| Formula | Symmetry | System | Method | Remark | Result |
|---|---|---|---|---|---|
| V2MnBr6 | C2/m | sheet, 2 layers | PBEsol+DMFT | not the ground state | largest lasting moment of a d shell in the paramagnet 4.872 μB; largest instantaneous moment of a d shell 4.885 μB |
| Zn4CuNiSe8 (zinc copper nickel selenide) | F-43m, #216 | - | PBEsol+DMFT | - | largest lasting moment of a d shell in the paramagnet 0.208 μB; largest instantaneous moment of a d shell 1.143 μB; mass enhancement of the quasiparticles 1.104 |